Calculations on Au replacing Pt (Au_{Pt}) in Fe2PtPd (space group P2/m) (1 in every 8 substituted) with PBEsol yield an a of 5.361 Å, a lattice parameter b of 2.680 Å, a lattice parameter c of 7.908 Å, a ⟨d⟩ from the doped site to its 12 NNs of 2.682 Å and a change in average atomic volume of 0.401 %.
With r2SCAN, we obtain for Cd replacing Ag (Cd_{Ag}) in La3Pt7Ag2 (space group C2/m) (1 in every 6 substituted) an a of 9.597 Å, a lattice parameter b of 5.540 Å, a lattice parameter c of 9.501 Å, a ⟨d⟩ from the doped site to its 6 NNs of 2.810 Å and a change in average atomic volume of 0.424 %.